Relaxed structures from a DFT study of interstitial Si in MgZn3Se4 (P-43m)

They can include metastable forms and reference structures, such as a clean host or a free molecule. Learned potentials proposed many of the starting structures, and made any amorphous part.

A periodic cell (Mg12Se48SiZn36, charge +4), relaxed in r2SCAN:
97
Lattice="5.7376 11.4751 5.7376 5.7376 5.7376 -11.4751 -5.7376 11.4751 -5.7376" pbc="T T T"
Zn 2.9 22.923 -14.286
Se 1.448 15.774 -12.95
Se 4.264 18.689 -12.944
Se 4.219 24.466 -12.914
Zn 2.935 8.686 -11.564
Zn 2.769 14.27 -11.59
Mg -0.083 17.227 -11.546
Zn 2.92 20.133 -11.517
Mg 5.724 22.953 -11.467
Zn -2.871 14.325 -11.448
Se 1.367 18.792 -10.102
Se 4.258 10.009 -9.996
Se 1.453 12.963 -10.01
Se -1.477 15.771 -10.01
Se 4.252 15.758 -10.029
Se 4.283 21.443 -9.96
Se 7.189 24.42 -10.003
Zn 5.563 13.943 -9.014
Zn 2.446 17.075 -8.996
Zn 2.765 11.41 -8.678
Zn -0.114 14.274 -8.673
Zn 5.75 8.597 -8.621
Zn -2.903 11.501 -8.594
Zn 5.849 20.115 -8.631
Zn 2.907 22.931 -8.558
Zn 5.739 25.801 -8.597
Zn 2.929 5.651 -8.535
Zn -0.12 8.693 -8.511
Mg 4.284 15.781 -7.3
Se 4.218 7.255 -7.247
Se 1.461 10.005 -7.193
Se 7.191 10.015 -7.209
Se -1.481 12.945 -7.184
Se 4.249 12.959 -7.212
Se 1.466 15.744 -7.209
Se 1.5 21.445 -7.182
Se 7.208 21.517 -7.197
Se 4.263 24.436 -7.197
Se 7.048 15.958 -6.991
Se 4.463 18.543 -6.997
Mg 0.004 5.752 -5.689
Zn -2.897 8.628 -5.699
Zn 2.848 8.598 -5.711
Mg -5.698 11.49 -5.719
Mg -0.035 11.46 -5.73
Mg 5.774 11.457 -5.702
Zn 2.65 14.146 -5.734
Zn -2.882 14.359 -5.73
Mg -0.039 17.264 -5.702
Mg 5.717 22.968 -5.745
Zn 8.638 14.327 -5.611
Si 5.889 17.383 -5.566
Zn 2.824 20.118 -5.615
Se 4.454 15.938 -4.394
Se -1.48 10.01 -4.252
Se 4.26 10.024 -4.278
Se -4.254 12.962 -4.258
Se -1.469 15.758 -4.266
Se 10.032 15.765 -4.257
Se 7.185 18.695 -4.25
Se 4.263 21.516 -4.258
Se 1.467 7.224 -4.248
Se 1.426 12.917 -4.186
Se 7.223 12.916 -4.241
Se 1.426 18.706 -4.238
Zn 2.848 5.744 -2.87
Zn -0.009 8.618 -2.879
Zn -2.872 11.479 -2.881
Zn 5.686 8.662 -2.811
Zn 2.913 11.455 -2.829
Zn 5.868 14.314 -2.805
Zn -0.038 14.405 -2.826
Zn 2.828 17.345 -2.807
Zn -0.027 20.135 -2.816
Se 1.483 4.248 -1.494
Se -1.462 7.209 -1.472
Se 4.261 7.214 -1.471
Se 1.461 10.018 -1.47
Se 4.29 12.985 -1.497
Se 1.498 15.775 -1.496
Se 1.476 21.493 -1.456
Se 7.214 15.765 -1.423
Se 4.269 18.697 -1.415
Mg -0.012 5.675 -0.066
Zn 2.903 8.673 -0.042
Mg 0.045 11.534 -0.04
Mg 5.725 11.466 0.005
Zn 2.909 14.397 -0.014
Se 1.553 7.127 1.376
Se 1.49 12.97 1.443
Se 4.213 10.035 1.52
Se 7.195 12.933 1.459
Se 4.273 15.75 1.487
Zn 5.754 14.342 2.846
Zn 2.871 17.234 2.84
Zn 2.906 11.609 2.858
Se 4.302 12.959 4.294

A periodic cell (Mg12Se48SiZn36, charge +4), relaxed in r2SCAN:
97
Lattice="5.7376 11.4751 5.7376 5.7376 5.7376 -11.4751 -5.7376 11.4751 -5.7376" pbc="T T T"
Zn 2.906 11.481 -14.298
Zn 0.202 14.154 -14.159
Se 4.208 18.676 -12.975
Se 4.258 12.974 -12.928
Se 1.458 15.753 -12.905
Mg -0.025 11.485 -11.453
Mg 5.734 11.529 -11.471
Zn -2.822 14.385 -11.471
Mg 5.714 17.237 -11.495
Zn 2.849 20.06 -11.466
Mg 5.709 22.903 -11.462
Zn 2.876 14.353 -11.433
Mg -0.01 17.205 -11.417
Zn 2.785 8.842 -11.311
Se 4.283 10.077 -9.952
Se 1.454 12.957 -10.002
Se 7.196 12.98 -9.984
Se -1.479 15.746 -9.981
Se 4.235 15.801 -9.991
Se 1.437 18.706 -9.998
Se 7.193 18.714 -9.985
Se 4.245 21.464 -10.003
Zn 5.54 14.225 -8.72
Zn 5.661 8.621 -8.579
Zn 8.546 11.423 -8.648
Zn 2.82 11.536 -8.558
Zn -2.839 11.614 -8.618
Zn 0.03 14.385 -8.599
Zn 2.796 17.239 -8.593
Zn 5.686 20.084 -8.588
Zn 2.862 22.919 -8.614
Zn -0.195 8.761 -8.459
Zn 2.781 5.902 -8.371
Se 1.462 9.991 -7.209
Se 7.19 9.96 -7.236
Se -1.43 12.953 -7.203
Se 1.445 15.776 -7.172
Se 7.122 15.764 -7.184
Se 4.178 18.745 -7.211
Se 1.436 21.507 -7.222
Se 7.2 21.471 -7.201
Se 4.246 24.424 -7.225
Se 4.281 7.246 -7.137
Se 4.236 12.954 -7.148
Zn 8.528 14.138 -5.869
Zn -2.827 14.375 -5.841
Mg -0.014 5.749 -5.732
Zn 2.835 8.641 -5.666
Si -5.62 11.491 -5.724
Mg 0.018 11.473 -5.723
Mg 5.743 11.451 -5.742
Zn 2.799 14.36 -5.708
Mg -0.038 17.224 -5.693
Mg 5.444 17.226 -5.724
Mg 8.531 17.231 -5.731
Zn 2.775 20.117 -5.73
Zn -2.851 8.587 -5.617
Se -4.339 12.838 -4.365
Se 10.208 15.88 -4.385
Se 1.454 7.197 -4.261
Se -1.443 9.994 -4.261
Se 4.258 10.029 -4.258
Se 1.444 12.946 -4.253
Se 7.21 12.967 -4.255
Se -1.521 15.7 -4.27
Se 7.12 18.693 -4.261
Se 4.182 21.516 -4.252
Se 4.187 15.735 -4.205
Se 1.432 18.729 -4.211
Zn 0.207 3.071 -3.055
Zn 2.893 5.777 -2.87
Zn 5.701 8.614 -2.867
Zn 2.852 11.485 -2.877
Zn -0.02 14.328 -2.866
Zn 5.701 14.354 -2.876
Zn -0.072 20.083 -2.86
Zn 0.031 8.599 -2.841
Zn -2.828 11.367 -2.836
Zn 2.795 17.224 -2.83
Se 1.47 4.316 -1.45
Se 4.264 7.213 -1.456
Se 1.459 10.032 -1.463
Se 4.255 12.962 -1.484
Se 1.432 15.731 -1.457
Se 7.211 15.74 -1.487
Se -1.472 18.624 -1.507
Se 4.195 18.696 -1.431
Se 1.394 21.604 -1.344
Zn 2.833 8.595 -0.055
Mg 5.715 11.498 -0.042
Zn 2.862 14.344 -0.033
Se 4.28 9.982 1.429
Se 7.211 12.953 1.42
Se 4.239 15.735 1.478
Se 1.467 18.625 1.466
Zn 2.747 11.323 2.633
Se 4.473 12.831 4.408

A periodic cell (Mg6Se24SiZn18, charge +4), relaxed in r2SCAN with forces of up to 0.15 eV/Å left:
49
Lattice="-5.7376 -5.7376 5.7376 -5.7376 5.7376 5.7376 -5.7376 0 -11.4751" pbc="T T T"
Se -6.989 1.604 -7.32
Se -9.942 -1.479 -7.223
Zn -8.465 -2.741 -5.765
Mg -11.355 0.053 -5.816
Mg -5.577 -0.049 -5.65
Mg -11.499 -5.629 -5.642
Zn -8.657 3.051 -5.461
Se -7.117 -1.451 -4.253
Se -9.956 1.442 -4.257
Se -12.828 4.193 -4.325
Se -9.929 -4.169 -4.176
Se -12.73 -1.581 -4.139
Zn -8.463 0.043 -2.926
Zn -2.847 -0.029 -2.9
Si -11.244 -2.844 -2.848
Zn -11.397 2.866 -2.846
Zn -5.694 2.855 -2.825
Zn -14.376 0.252 -2.722
Se -7.101 -4.244 -1.454
Se -9.943 -1.53 -1.522
Se -4.189 -1.473 -1.476
Se -7.187 1.485 -1.461
Se -9.968 4.266 -1.473
Se -15.736 -1.449 -1.447
Se -12.854 1.507 -1.405
Mg -5.782 -0.098 -0.117
Mg -11.418 0 0.028
Zn -8.594 2.856 0.001
Zn -8.468 -2.971 0.074
Se -4.238 1.457 1.447
Se -7.198 4.283 1.422
Se -9.96 -4.233 1.5
Se -7.152 -1.473 1.467
Se -12.866 -1.407 1.537
Se -9.944 1.448 1.459
Zn -2.872 -0.248 2.684
Zn -5.668 -2.872 2.802
Zn -8.583 -0.043 2.825
Zn -11.367 2.855 2.864
Zn -5.977 2.852 2.863
Zn -2.946 2.862 2.881
Zn -14.215 -0.033 3.037
Se -7.09 -4.318 4.186
Se -9.954 -1.463 4.275
Se -7.211 1.391 4.283
Zn -8.627 -3.035 5.45
Mg -11.415 -0.012 5.748
Zn -8.561 2.858 5.689
Se -9.929 1.469 7.174

A periodic cell (Mg12Se48SiZn36, charge +4), relaxed in r2SCAN:
97
Lattice="5.7376 11.4751 5.7376 5.7376 5.7376 -11.4751 -5.7376 11.4751 -5.7376" pbc="T T T"
Se 1.473 18.76 -15.688
Zn 2.93 17.144 -14.23
Se 4.234 12.951 -12.947
Se 1.445 15.724 -12.946
Zn 2.895 14.377 -11.464
Mg 0.075 17.146 -11.391
Zn 2.954 19.987 -11.404
Se 1.448 12.969 -10.022
Se 7.195 12.972 -10.008
Se -1.5 15.754 -10.022
Se 4.269 15.77 -10.009
Se 1.456 18.699 -9.991
Se 4.25 21.503 -10.025
Se 7.189 24.408 -10.014
Se 4.43 9.907 -9.89
Zn 2.75 8.618 -8.602
Si 5.91 8.619 -8.613
Zn -0.008 14.403 -8.594
Zn 5.767 14.418 -8.629
Zn 2.87 17.221 -8.605
Zn 5.708 20.08 -8.645
Zn 2.852 22.945 -8.611
Zn 5.742 25.76 -8.595
Zn 0.024 20.073 -8.533
Zn 2.763 11.819 -8.407
Se 4.443 7.331 -7.337
Se 7.221 9.945 -7.282
Se 1.431 10.049 -7.183
Se -1.497 12.964 -7.23
Se 1.481 15.757 -7.205
Se 7.233 15.769 -7.206
Se 4.247 18.724 -7.217
Se 1.471 21.502 -7.2
Se 7.186 21.518 -7.237
Se 4.263 24.407 -7.218
Se 4.338 13.037 -7.142
Zn 8.487 19.907 -6.08
Zn 8.588 14.291 -5.797
Zn -2.8 14.475 -5.826
Mg 5.605 17.125 -5.848
Zn 2.885 25.789 -5.751
Mg 5.739 11.484 -5.732
Zn 2.857 14.407 -5.69
Mg 0.032 17.239 -5.738
Mg 11.454 17.222 -5.748
Zn 2.826 20.086 -5.743
Mg 5.724 22.96 -5.745
Mg -0.128 11.601 -5.625
Zn 2.743 8.834 -5.404
Se 1.447 7.204 -4.263
Se -1.504 10 -4.262
Se 1.492 12.948 -4.27
Se 7.214 12.938 -4.288
Se -1.429 15.736 -4.281
Se 10.055 15.669 -4.339
Se 1.468 18.707 -4.253
Se 7.168 18.688 -4.302
Se 4.211 21.541 -4.298
Se 4.334 10.072 -4.189
Se 4.271 15.764 -4.221
Zn 8.487 16.911 -3.09
Zn -2.788 17.278 -3.001
Zn 2.897 5.765 -2.857
Zn 5.73 14.315 -2.873
Zn 0.047 14.354 -2.859
Zn 2.825 17.219 -2.87
Zn -0.015 20.093 -2.873
Zn 5.438 20.105 -2.868
Zn 2.802 22.985 -2.871
Zn -0.014 8.634 -2.829
Zn 2.865 11.523 -2.808
Se 1.449 4.29 -1.502
Se 4.269 7.208 -1.457
Se 1.476 10.013 -1.472
Se -1.44 12.948 -1.477
Se 1.471 15.75 -1.467
Se 7.209 15.744 -1.465
Se -1.476 18.654 -1.492
Se 1.452 21.509 -1.459
Se 4.278 12.968 -1.449
Se 4.215 18.673 -1.427
Mg 0.071 5.838 -0.085
Zn 2.88 8.624 -0.012
Mg 0.028 11.481 0.008
Mg 5.729 11.474 -0.004
Zn 2.862 14.355 -0.009
Mg -0.002 17.205 -0.017
Mg 5.727 17.216 -0.013
Zn 2.803 20.098 0.012
Se 7.199 12.96 1.438
Se 4.264 15.762 1.448
Se 4.272 9.997 1.452
Se 1.472 12.969 1.468
Zn 2.855 11.449 2.794
Zn 5.75 14.377 2.791
Zn 2.88 17.225 2.823
Se 4.325 12.905 4.18

A periodic cell (Mg12Se48SiZn36), relaxed in r2SCAN:
97
Lattice="5.7376 11.4751 5.7376 5.7376 5.7376 -11.4751 -5.7376 11.4751 -5.7376" pbc="T T T"
Se 1.463 18.734 -15.731
Zn -0.006 14.375 -14.328
Zn 2.867 17.277 -14.338
Se 1.466 15.784 -12.96
Se 4.197 18.76 -12.907
Se 4.251 24.417 -12.912
Mg 5.74 5.773 -11.458
Zn 2.853 14.357 -11.518
Mg -0.022 17.239 -11.504
Zn 2.773 20.237 -11.54
Mg 5.7 22.995 -11.379
Se 4.256 9.864 -10.161
Se 1.405 12.934 -10.113
Se -1.528 15.775 -10.076
Se 4.254 15.794 -10.087
Se 1.434 18.782 -10.112
Se 7.176 18.658 -9.991
Se 4.241 21.465 -9.982
Se 7.219 24.464 -9.971
Zn 2.794 11.315 -8.877
Zn -0.114 14.313 -8.763
Zn 5.842 14.385 -8.826
Zn 2.874 17.356 -8.785
Zn 2.877 5.768 -8.598
Zn 5.752 8.689 -8.58
Zn -2.845 11.473 -8.56
Zn 8.546 11.485 -8.563
Zn 8.549 17.149 -8.613
Zn 5.704 20.045 -8.595
Zn 2.857 22.924 -8.592
Zn 8.585 22.944 -8.591
Se 4.387 12.756 -7.794
Se 1.256 15.958 -7.577
Se 4.268 7.25 -7.227
Se 1.475 10.032 -7.24
Se -1.428 12.963 -7.187
Se 7.136 15.699 -7.188
Se 4.234 18.637 -7.186
Se 7.182 21.443 -7.227
Se 1.451 21.466 -7.189
Se 4.258 24.418 -7.225
Se 7.054 10.186 -7.132
Zn 2.864 14.456 -6.783
Zn 2.857 8.609 -5.751
Zn 8.557 19.958 -5.823
Mg 5.689 22.905 -5.792
Mg -0.01 5.743 -5.712
Zn -2.851 8.698 -5.657
Mg 0.104 11.551 -5.711
Zn -2.863 14.363 -5.734
Zn 8.613 14.353 -5.704
Mg 5.642 17.125 -5.679
Mg 0.004 17.202 -5.727
Zn 2.848 20.068 -5.722
Zn 2.878 25.791 -5.742
Mg 5.428 11.805 -5.621
Si 3.602 13.777 -4.761
Se 1.454 7.227 -4.266
Se 4.226 9.998 -4.256
Se 10.007 15.777 -4.261
Se 7.152 18.643 -4.281
Se 4.252 21.472 -4.261
Se -1.419 10.1 -4.24
Se 7.244 12.96 -4.221
Se -1.486 15.775 -4.246
Se 1.449 18.676 -4.238
Se 1.448 12.939 -3.969
Se 4.357 15.864 -3.823
Zn 2.856 5.746 -2.883
Zn -0.006 8.614 -2.865
Zn 5.731 8.621 -2.902
Zn 5.724 20.08 -2.864
Zn -0.074 14.448 -2.759
Zn -0.021 20.077 -2.822
Zn 2.907 11.382 -2.721
Zn 5.869 14.269 -2.665
Zn 2.766 17.339 -2.669
Se 1.474 4.265 -1.484
Se -1.478 7.205 -1.479
Se 4.309 7.188 -1.507
Se 1.443 9.954 -1.395
Se 7.278 15.791 -1.387
Se 4.269 18.763 -1.374
Se 1.467 21.495 -1.437
Se 4.286 12.912 -1.345
Se 1.429 15.778 -1.346
Mg -0.023 11.528 -0.052
Mg -0.018 5.719 -0.019
Zn 2.933 8.565 -0.045
Mg 5.76 11.431 0.085
Zn 2.863 14.336 0.065
Se 1.546 7.172 1.364
Se 4.253 9.964 1.492
Se 7.241 12.932 1.495
Se 4.268 15.751 1.498
Zn 5.743 14.329 2.869
Se 4.258 12.876 4.207

A periodic cell (Mg6Se24SiZn18), relaxed in r2SCAN with forces of up to 0.16 eV/Å left:
49
Lattice="-5.7376 -5.7376 5.7376 -5.7376 5.7376 5.7376 -5.7376 0 -11.4751" pbc="T T T"
Se -7.616 1.632 -7.263
Se -9.991 -1.51 -7.185
Mg -5.834 0.172 -5.974
Zn -8.545 -2.788 -5.657
Zn -9.007 2.903 -5.641
Se -7.115 -1.329 -4.325
Se -10.216 1.354 -4.182
Se -9.825 -4.204 -4.1
Zn -3.002 -0.148 -3.051
Zn -5.711 -2.838 -2.903
Zn -8.455 0.159 -2.944
Zn -11.589 2.942 -2.853
Si -12.872 -1.981 -2.722
Zn -10.633 -2.503 -2.574
Zn -14.408 -0.171 -2.477
Se -7.13 1.626 -1.554
Se -10.036 4.33 -1.541
Se -4.306 -1.479 -1.447
Se -12.953 1.553 -1.376
Se -9.399 -1.17 -1.104
Mg -11.443 -0.018 -0.076
Mg -5.854 0.001 -0.055
Zn -8.669 2.87 -0.093
Zn -8.341 -2.974 0.161
Se -10.043 -4.271 1.325
Se -13.013 -1.503 1.31
Se -10.01 1.495 1.438
Se -4.474 1.538 1.425
Se -7.251 4.216 1.374
Se -1.564 -1.353 1.506
Se -7.055 -1.497 1.602
Zn -11.473 -2.8 2.678
Zn -8.572 0.029 2.818
Zn -3.115 0.019 2.783
Zn -5.652 -3.005 2.924
Zn -14.193 -0.052 2.875
Zn -5.854 2.944 2.946
Se -7.37 -4.414 4.001
Se -10.098 -1.394 4.099
Se -12.825 1.442 4.278
Se -7.26 1.459 4.325
Se -4.678 4.416 4.549
Zn -8.944 -3.062 5.367
Mg -5.854 -0.149 5.71
Mg -11.408 -0.022 5.792
Zn -8.635 2.875 5.808
Mg -5.993 -5.263 5.97
Se -6.965 -2.34 6.497
Se -9.872 1.322 7.314

A periodic cell (Mg6Se24SiZn18), relaxed in r2SCAN with forces of up to 0.11 eV/Å left:
49
Lattice="-5.7376 -5.7376 5.7376 -5.7376 5.7376 5.7376 -5.7376 0 -11.4751" pbc="T T T"
Zn -8.428 0.188 -8.646
Se -7.064 1.548 -7.175
Se -9.95 4.152 -7.2
Se -9.811 -1.008 -7.083
Zn -9.289 -3.411 -6.369
Zn -8.566 2.799 -5.696
Mg -5.81 -0.055 -5.64
Mg -11.473 0.151 -5.63
Mg -11.384 5.561 -5.627
Se -12.783 -1.626 -4.381
Se -7.35 -1.541 -4.335
Se -9.972 -4.373 -4.204
Se -4.255 1.42 -4.235
Se -9.993 1.535 -4.163
Se -12.978 4.201 -4.181
Zn -11.323 -2.881 -2.851
Zn -5.941 -2.805 -2.887
Zn -14.149 -0.281 -2.903
Zn -3.023 -0.241 -2.921
Zn -8.545 -0.038 -2.906
Zn -11.491 2.862 -2.766
Se -12.956 1.352 -1.519
Se -7.226 1.535 -1.53
Se -7.219 -4.308 -1.397
Se -4.402 -1.573 -1.399
Se -9.974 -1.438 -1.441
Se -10.041 4.28 -1.403
Mg -5.716 0.147 -0.097
Zn -8.643 -2.908 0.013
Mg -11.485 -0.01 0.022
Zn -8.667 2.817 -0.015
Se -7.447 -1.096 1.266
Se -12.934 -1.473 1.484
Se -4.241 1.507 1.45
Se -10.147 1.562 1.487
Se -7.239 4.159 1.47
Zn -11.461 -2.87 2.833
Zn -5.86 -1.778 2.822
Zn -14.32 -0.069 2.939
Zn -8.758 0.183 2.901
Zn -5.748 2.828 2.905
Si -5.31 -3.858 3.488
Se -9.954 -1.503 4.225
Se -7.269 1.504 4.334
Se -7.372 -4.725 4.398
Zn -8.562 -2.921 5.67
Mg -11.532 -0.15 5.703
Zn -8.683 2.864 5.835
Se -9.921 1.114 7.2

A periodic cell (Mg6Se24SiZn18, charge -2), relaxed in r2SCAN with forces of up to 0.17 eV/Å left:
49
Lattice="-5.7376 -5.7376 5.7376 -5.7376 5.7376 5.7376 -5.7376 0 -11.4751" pbc="T T T"
Zn -8.106 -0.148 -8.746
Se -6.904 1.484 -7.254
Se -10.089 -1.869 -6.9
Zn -9.32 1.846 -6.891
Mg -5.711 -0.045 -5.667
Zn -8.467 -3.055 -5.608
Se -12.707 4.004 -4.355
Se -12.84 -1.329 -4.278
Se -9.878 1.368 -4.341
Se -7.168 -1.516 -4.189
Se -4.413 1.513 -4.153
Se -9.92 -4.359 -4.145
Zn -11.343 -2.764 -2.931
Zn -11.291 2.665 -2.879
Zn -14.319 -0.014 -2.84
Zn -8.564 0.009 -2.83
Zn -5.875 2.955 -2.759
Zn -5.761 -2.869 -2.708
Zn -3.103 0.095 -2.693
Se -15.723 -1.461 -1.459
Se -7.233 -4.299 -1.355
Se -9.955 -1.439 -1.407
Se -12.837 1.383 -1.434
Se -10.024 4.204 -1.422
Se -4.439 -1.371 -1.255
Se -7.216 1.412 -1.331
Zn -8.656 2.832 0.048
Zn -8.692 -2.927 0.081
Mg -11.509 -0.12 0.141
Mg -17.119 -0.021 0.068
Mg -5.751 0.075 0.436
Se -4.662 2.234 1.199
Se -13.03 -1.557 1.494
Se -10.089 1.499 1.522
Se -7.511 4.458 1.538
Se -7.322 -1.59 1.575
Zn -8.642 0.051 2.852
Si -4.569 0.328 2.935
Zn -5.829 -2.966 3.026
Zn -14.253 -0.122 2.951
Zn -6.025 3.184 2.985
Se -10.036 -1.348 4.248
Se -7.42 1.597 4.308
Se -7.314 -4.347 4.451
Mg -5.676 0.101 5.514
Zn -8.522 -2.633 5.734
Zn -8.767 2.895 5.828
Mg -11.517 -0.056 5.856
Se -10.072 1.444 7.308

A periodic cell (Mg12Se48SiZn36, charge -1, atomic moments summing to 0.4 μB), relaxed in r2SCAN:
97
Lattice="5.7376 11.4751 5.7376 5.7376 5.7376 -11.4751 -5.7376 11.4751 -5.7376" pbc="T T T"
Zn 2.861 22.903 -14.331
Se 1.229 15.625 -13.333
Se 4.246 24.396 -12.945
Zn 2.597 14.033 -11.937
Zn -2.824 14.362 -11.496
Mg 5.65 17.232 -11.501
Zn 2.863 20.049 -11.457
Mg 0.328 17.104 -11.447
Se 3.352 16.1 -11.146
Se 1.466 12.9 -10.056
Se -1.391 15.762 -10.062
Se 4.288 9.978 -10.01
Se 7.179 18.7 -10.023
Se 4.258 21.479 -10.005
Se 1.499 18.753 -9.865
Si 4.585 16.099 -9.243
Zn 5.551 25.679 -8.868
Zn 2.93 5.749 -8.565
Zn 0.035 8.599 -8.602
Zn 5.745 8.575 -8.595
Zn 2.885 11.457 -8.626
Zn 5.793 14.26 -8.621
Zn 0.046 14.369 -8.647
Zn 8.56 17.213 -8.6
Zn 5.74 20.105 -8.587
Zn 2.828 22.917 -8.597
Zn -2.879 11.539 -8.527
Zn 2.983 17.456 -8.274
Se 1.512 9.98 -7.203
Se 7.195 9.988 -7.186
Se 4.263 12.88 -7.186
Se -1.422 12.984 -7.193
Se 7.259 15.74 -7.153
Se 1.44 15.769 -7.173
Se 7.246 21.495 -7.222
Se 4.248 24.379 -7.241
Se 4.399 7.126 -7.139
Se 1.424 21.535 -7.141
Se 4.33 18.981 -6.92
Mg 0.034 5.738 -5.769
Zn 2.939 8.558 -5.765
Mg 0.026 11.458 -5.757
Zn 2.864 14.34 -5.781
Zn -2.858 14.369 -5.757
Mg 5.759 17.229 -5.753
Mg 5.716 22.914 -5.757
Mg 5.712 11.434 -5.719
Zn 8.571 14.303 -5.747
Mg -0.012 17.244 -5.737
Zn 8.613 20.071 -5.746
Zn 2.817 20.265 -5.564
Se 9.917 15.762 -4.368
Se 1.498 7.199 -4.295
Se -1.459 9.99 -4.297
Se 1.476 12.937 -4.29
Se 7.187 12.917 -4.273
Se -4.269 12.963 -4.315
Se 4.274 15.745 -4.303
Se -1.473 15.773 -4.295
Se 4.238 9.999 -4.242
Se 1.446 18.71 -4.242
Se 7.247 18.676 -4.248
Se 4.286 21.576 -4.143
Zn 2.923 5.734 -2.908
Zn 0.012 8.603 -2.895
Zn -2.888 11.459 -2.905
Zn 2.835 11.47 -2.861
Zn 5.73 14.345 -2.897
Zn 0.005 14.368 -2.938
Zn 2.883 17.211 -2.901
Zn -0.044 20.084 -2.852
Zn 5.721 8.647 -2.825
Se -1.423 7.062 -1.611
Se -1.473 13.023 -1.57
Se 1.496 4.273 -1.515
Se 4.244 7.225 -1.46
Se 1.429 10.008 -1.455
Se 4.253 12.949 -1.489
Se 1.488 15.728 -1.524
Se 7.226 15.729 -1.492
Se 4.282 18.673 -1.49
Se 1.451 21.483 -1.461
Mg -0.021 17.139 -0.067
Mg 0.015 5.694 -0.015
Zn 2.833 8.611 0.012
Mg 5.7 11.527 0.037
Zn 2.848 14.326 -0.02
Zn 2.87 20.067 -0.022
Se 4.306 15.701 1.388
Se 1.461 18.595 1.365
Se 1.491 7.141 1.459
Se 4.239 10.019 1.474
Se 7.239 12.964 1.465
Zn 2.882 17.127 2.757
Zn 5.748 14.343 2.85
Se 4.268 12.955 4.236
Mg 5.723 11.488 5.721

A periodic cell (Mg6Se24SiZn18, charge -1, atomic moments summing to 0.5 μB), relaxed in r2SCAN:
49
Lattice="-5.7376 -5.7376 5.7376 -5.7376 5.7376 5.7376 -5.7376 0 -11.4751" pbc="T T T"
Zn -8.756 -0.408 -8.174
Se -7.308 1.356 -6.984
Se -10.152 -1.783 -6.925
Mg -11.395 0.033 -5.656
Mg -5.67 -0.019 -5.682
Zn -8.63 2.905 -5.646
Zn -8.548 -3.012 -5.529
Se -7.118 -1.515 -4.211
Se -9.876 1.387 -4.179
Se -12.727 3.971 -4.186
Se -10.056 -4.328 -4.141
Zn -12.387 -3.652 -3.511
Zn -2.942 0.084 -2.872
Zn -14.349 0.028 -2.782
Zn -8.531 -0.105 -2.743
Zn -11.319 2.69 -2.736
Se -10.006 -1.541 -1.519
Se -7.108 1.462 -1.49
Se -7.155 -4.258 -1.447
Se -4.17 -1.501 -1.445
Se -12.907 1.415 -1.351
Se -9.943 4.252 -1.422
Se -15.764 -1.367 -1.344
Zn -8.555 -2.753 -0.061
Mg -11.341 -0.081 -0.01
Mg -5.5 0.107 0.023
Zn -8.471 2.895 -0.031
Mg -0.171 0.059 0.123
Se -4.575 2.264 1.024
Se -9.971 -4.186 1.431
Se -7.053 -1.384 1.392
Si -2.796 0.738 1.371
Se -9.934 1.541 1.381
Se -12.936 -1.417 1.481
Se -7.25 4.407 1.488
Zn -8.466 0.135 2.685
Zn -5.715 -2.906 2.758
Zn -11.467 -2.841 2.816
Zn -14.33 -0.002 2.929
Zn -11.388 2.829 2.897
Zn -5.784 3.104 2.983
Se -9.988 -1.229 3.993
Se -7.217 -4.187 4.161
Se -7.071 1.454 4.223
Zn -8.479 -2.449 5.418
Mg -11.414 -0.004 5.72
Zn -8.456 2.828 5.75
Se -7.227 -1.363 7.215
Se -9.937 1.454 7.182

A periodic cell (Mg6Se24SiZn18, charge -1, atomic moments summing to 0.5 μB), relaxed in r2SCAN:
49
Lattice="-5.7376 -5.7376 5.7376 -5.7376 5.7376 5.7376 -5.7376 0 -11.4751" pbc="T T T"
Se -7.153 -1.393 -10.003
Zn -8.543 -0.009 -8.524
Se -9.992 -1.423 -7.149
Se -7.158 1.506 -7.143
Zn -8.671 2.93 -5.836
Zn -8.561 -2.817 -5.727
Mg -11.47 0.12 -5.733
Mg -5.625 0.09 -5.656
Se -7.133 -1.424 -4.277
Se -9.927 1.549 -4.256
Se -10.054 -4.09 -4.223
Se -12.903 -1.366 -4.211
Zn -8.58 -0.027 -2.922
Zn -11.412 2.983 -2.906
Zn -11.514 -2.756 -2.804
Zn -5.695 -2.79 -2.817
Zn -2.656 -0.136 -2.752
Zn -5.723 2.47 -2.393
Se -12.908 1.615 -1.563
Se -7.115 -4.256 -1.45
Se -9.93 -1.453 -1.5
Se -4.218 -1.446 -1.376
Se -9.941 4.327 -1.448
Se -7.322 1.227 -1.206
Mg -11.343 0.212 -0.118
Zn -8.532 -2.91 0.052
Mg -17.087 0.026 0.055
Zn -8.563 2.938 0.058
Mg -5.691 -0.094 0.197
Se -13.441 -0.831 1.003
Si -11.507 -2.062 1.446
Se -9.998 1.616 1.501
Se -7.08 4.221 1.485
Se -9.724 -4.467 1.569
Se -7.264 -1.492 1.586
Se -4.196 1.429 1.563
Zn -9.584 -0.755 2.205
Zn -5.743 -2.844 2.943
Zn -5.776 2.743 2.938
Zn -14.433 0.203 2.97
Se -7.263 1.41 4.258
Se -7.11 -4.28 4.369
Se -9.972 -1.636 4.513
Zn -8.478 2.851 5.735
Mg -11.388 0.005 5.783
Zn -8.477 -2.914 5.892
Se -9.991 1.557 7.235
Zn -8.616 0.073 8.613
Se -10.07 -1.441 9.904
